crystal, space group, system, method, remark, result
MgB2C2, Cmce, -, "the study of doping limits (r2SCAN, against HSE06's band edges)", -, "p-type Fermi level limit above Ev 0.47 eV; upper limit of the Fermi level under n-type doping, measured down from the CBM -0.33 eV; max(n-type doping limit below CBM, p-type doping limit above VBM) 0.47 eV"
Sr4Nb3O10, I4/mmm, -, r2SCAN+rVV10, -, density ρ 5.65 g cm⁻³; formation energy with respect to competing phases 8 meV per atom; cohesive energy (E_coh) 6.47 eV atom⁻¹; density of states at the Fermi energy 0.24 per eV per atom
Hf4N3, R3m, chlorine interstitial defect, r2SCAN meta-GGA, -, binding energy for single-Cl insertion -0.52 eV; change in cell volume induced by one extra chlorine atom 12.1 Å^3; net spin moment change of the simulation cell after inserting one chlorine atom -8.01 μ_B
Al2SnO5, Cmcm, In on Sn's site, "r2SCAN, against HSE06's band edges", -, acceptor CTL w.r.t. VBM 1.68 eV; distance of the deepest charge transition level from the closer band edge 1.68 eV
VMo3O6, R3, -, r2SCAN+U, -, largest atomic magnetic moment 1.71 μ_B; net magnetization 0.10 T; energy change from FM to the most stable non-FM ordering -163 meV per magnetic atom
TlTmS2, R-3m, -, r2SCAN+rVV10, -, density ρ 7.29 g cm⁻³; formation energy with respect to competing phases -46 meV per atom
Tl2Cu2GeSe4, Fmm2, -, r2SCAN+rVV10, -, mean atomic volume 23.4 A^3/atom
Mg2SbN, P63/mmc, (0001) surface, r2SCAN meta-GGA, -, surface energy σ 1.04 J/m^2
ZnMn2Se4, Fd-3m, -, r2SCAN meta-GGA, -, magnetization M 1.14 μB per atom
Cd16Zn7SnSe16S8, Pm, -, HSEsol, -, theoretical SOC-corrected band gap 1.17 eV; density ρ 5.35 g cm⁻³; formation energy with respect to competing phases 45 meV per atom
Th3Cu4P4O2, I4/mmm, -, r2SCAN meta-GGA, -, formation enthalpy -1.63 eV atom⁻¹
Fe3Pt4, I4/mmm, -, r2SCAN meta-GGA, -, formation enthalpy -0.25 eV atom⁻¹
Zn4Te3Se, P-43m, -, r2SCAN meta-GGA, -, G 26 GPa; elastic modulus (E) 68 GPa
CdI2-type vanadium(II) iodide, -, (0001) surface, r2SCAN+rVV10, -, surface energy σ 0.12 J/m^2
In3Sn, C2/m, (11-2) surface, RPBE, -, vacuum work function 3.72 eV
Sr2Ti3O8, C2/m, "ion: Cu, by: interstitial, directions: 1", "a search for hops corrected in HSE06 (with a learned potential, which alone relaxed some or all structures)", here with no correction for the supercell's size, HSE06 migration barrier of interstitial Cu along the lowest-energy path 0.893 eV